Calculated properties

PBEsol run on Pb2Zn3S3Se2 in R3m, No. 160 finished: m_h* (harmonic average over directions) = 0.498 m_0
r2SCAN run on Ta2MoSi in Ama2, No. 40 finished: V/N = 16 Å³/atom